First-principles data

AgVP<sub>2</sub>O<sub>7</sub> (space group P2<sub>1</sub>/c, monoclinic) | r2SCAN+U | first-neighbor distance r(P–O) 1.49 Å | first-neighbor distance r(V–O) 1.96 Å | first-neighbor distance r(Ag–O) 2.36 Å
Ba<sub>6</sub>AgP (space group P-31c, trigonal) | DFT-r2SCAN | first-neighbor distance r(Ba–P) 3.18 Å | first-neighbor distance r(Ba–Ag) 3.40 Å
Mg<sub>3</sub>Pd<sub>12</sub>Sb (space group P4/mmm, tetragonal) | DFT-r2SCAN | first-neighbor distance r(Mg–Pd) 2.77 Å | nearest-neighbour Pd–Pd distance 2.77 Å | first-neighbor distance r(Pd–Sb) 2.81 Å
Pd<sub>3</sub>Pt<sub>4</sub>Sn (space group Pmma, orthorhombic) | DFT-r2SCAN | nearest-neighbour Pt–Pt distance 2.71 Å | first-neighbor distance r(Pd–Pt) 2.77 Å | nearest-neighbour Pd–Pd distance 2.78 Å | first-neighbor distance r(Pd–Sn) 2.79 Å
TlBeInF<sub>4</sub> (space group P2<sub>1</sub>/m, monoclinic) | DFT-r2SCAN | first-neighbor distance r(Be–F) 1.55 Å | first-neighbor distance r(In–F) 2.32 Å | first-neighbor distance r(Tl–F) 2.78 Å
neodymium(III) telluride (space group Pnma, orthorhombic) | r2SCAN+rVV10 | first-neighbor distance r(Nd–Te) 3.18 Å
Tl2Cu3RuF12 (space group C2/m) | r2SCAN+U | first-neighbor distance r(Cu–F) 1.90 Å | first-neighbor distance r(Ru–F) 1.92 Å | first-neighbor distance r(Tl–F) 2.79 Å
Pb<sub>2</sub>GaSbS<sub>5</sub> (space group Cmc2<sub>1</sub>, orthorhombic) | DFT-r2SCAN | first-neighbor distance r(Ga–S) 2.25 Å | first-neighbor distance r(Sb–S) 2.46 Å | first-neighbor distance r(Pb–S) 2.84 Å
Sr<sub>2</sub>RhAg (space group Amm2, orthorhombic) | DFT-r2SCAN | first-neighbor distance r(Rh–Ag) 2.71 Å | first-neighbor distance r(Sr–Ag) 3.18 Å | first-neighbor distance r(Sr–Rh) 3.21 Å
SrAlGeF (space group P4/nmm) | DFT-r2SCAN | first-neighbor distance r(Sr–F) 2.48 Å | first-neighbor distance r(Al–Ge) 2.59 Å
Zn<sub>2</sub>NpO<sub>2</sub>(PO<sub>4</sub>)<sub>2</sub> (space group C2/m, monoclinic) | DFT-r2SCAN | first-neighbor distance r(P–O) 1.53 Å | first-neighbor distance r(Np–O) 1.85 Å | first-neighbor distance r(Zn–O) 2.04 Å
Ce2GeCl2 (space group P-3m1) | r2SCAN+rVV10 | first-neighbor distance r(Ce–Cl) 2.92 Å | first-neighbor distance r(Ce–Ge) 3.03 Å
CaSc<sub>2</sub>Ni<sub>3</sub> (space group P4/mmm, tetragonal) | DFT-r2SCAN | first-neighbor distance r(Sc–Ni) 2.63 Å | first-neighbor distance r(Ca–Ni) 3.05 Å
BaCuSn<sub>2</sub>Se<sub>4</sub> (space group Cmcm, orthorhombic) | r2SCAN+rVV10 | first-neighbor distance r(Cu–Se) 2.41 Å | first-neighbor distance r(Sn–Se) 2.83 Å | first-neighbor distance r(Ba–Se) 3.27 Å
Zr<sub>6</sub>TiBi<sub>2</sub> (space group P-62m, hexagonal) | DFT-r2SCAN | first-neighbor distance r(Zr–Ti) 2.72 Å | first-neighbor distance r(Zr–Bi) 3.04 Å
Tl4Pr3DyS8 (space group R-3m) | r2SCAN+rVV10 | first-neighbor distance r(Dy–S) 2.77 Å | first-neighbor distance r(Pr–S) 2.85 Å | first-neighbor distance r(Tl–S) 3.21 Å
Sr<sub>3</sub>IrIn (space group Pmmn, orthorhombic) | DFT-r2SCAN | first-neighbor distance r(Ir–In) 2.66 Å | first-neighbor distance r(Sr–Ir) 3.01 Å
CeCBr (space group C2/m) | r2SCAN+rVV10 | nearest-neighbour C–C distance 1.34 Å | first-neighbor distance r(Ce–C) 2.39 Å | first-neighbor distance r(Ce–Br) 3.01 Å
NiGa (space group C2/m, monoclinic) | DFT-r2SCAN | first-neighbor distance r(Ni–Ga) 2.37 Å
monoclinic HgNa2SnTe4 (space group C2) | r2SCAN+rVV10 | first-neighbor distance r(Sn–Te) 2.75 Å | first-neighbor distance r(Hg–Te) 2.82 Å | first-neighbor distance r(Na–Te) 3.04 Å
C<sub>9</sub>H<sub>9</sub>CuIN<sub>3</sub> (space group P-1, triclinic) | r2SCAN+rVV10 | first-neighbor distance r(C–H) 1.08 Å | first-neighbor distance r(C–N) 1.33 Å | nearest-neighbour N–N distance 1.36 Å | first-neighbor distance r(Cu–N) 2.03 Å | first-neighbor distance r(Cu–I) 2.58 Å
Ti<sub>2</sub>Co<sub>2</sub>IrPtAl<sub>2</sub> (space group P-4m2, tetragonal) | DFT-r2SCAN | first-neighbor distance r(Ti–Co) 2.59 Å | first-neighbor distance r(Ti–Ir) 2.59 Å | first-neighbor distance r(Co–Al) 2.61 Å | first-neighbor distance r(Pt–Al) 2.62 Å
Cs2(PF6)I (space group R-3m) | DFT-r2SCAN | first-neighbor distance r(P–F) 1.62 Å | first-neighbor distance r(Cs–F) 3.19 Å | first-neighbor distance r(Cs–I) 3.92 Å
AcHI<sub>2</sub> (space group R3m, rhombohedral) | r2SCAN+rVV10 | first-neighbor distance r(Ac–H) 2.53 Å | first-neighbor distance r(Ac–I) 3.37 Å
CaPd4CuSn2 (space group R-3m) | DFT-r2SCAN | first-neighbor distance r(Pd–Cu) 2.50 Å | first-neighbor distance r(Pd–Sn) 2.68 Å | first-neighbor distance r(Ca–Pd) 3.05 Å
La<sub>2</sub>Ir<sub>4</sub>AlSn<sub>3</sub> (space group P-4m2, tetragonal) | DFT-r2SCAN | first-neighbor distance r(Ir–Al) 2.61 Å | first-neighbor distance r(Ir–Sn) 2.61 Å | first-neighbor distance r(La–Ir) 3.38 Å
barium hexafluoronickelate(IV) (space group R-3m, rhombohedral) | r2SCAN+U | first-neighbor distance r(Ni–F) 1.77 Å | first-neighbor distance r(Ba–F) 2.91 Å
MgRh2Bi4 (space group R-3m) | r2SCAN+rVV10 | first-neighbor distance r(Mg–Rh) 2.72 Å | first-neighbor distance r(Rh–Bi) 2.80 Å
Sr<sub>4</sub>AuIn<sub>3</sub> (space group P4/mmm, tetragonal) | DFT-r2SCAN | first-neighbor distance r(Sr–Au) 3.35 Å | first-neighbor distance r(Sr–In) 3.48 Å
Ni<sub>2</sub>Mn<sub>3</sub>Sb(PO<sub>4</sub>)<sub>6</sub> (space group P1, triclinic) | r2SCAN+U | first-neighbor distance r(P–O) 1.48 Å | first-neighbor distance r(Mn–O) 1.85 Å | first-neighbor distance r(Sb–O) 1.91 Å | first-neighbor distance r(Ni–O) 2.06 Å
Sr<sub>2</sub>AgGa<sub>2</sub> (space group Amm2, orthorhombic) | DFT-r2SCAN | nearest-neighbour Ga–Ga distance 2.74 Å | first-neighbor distance r(Ag–Ga) 2.79 Å | first-neighbor distance r(Sr–Ga) 3.25 Å | first-neighbor distance r(Sr–Ag) 3.26 Å
YFeIn<sub>4</sub> (space group Cmcm, orthorhombic) | DFT-r2SCAN | first-neighbor distance r(Fe–In) 2.66 Å | nearest-neighbour In–In distance 3.04 Å | first-neighbor distance r(Y–Fe) 3.22 Å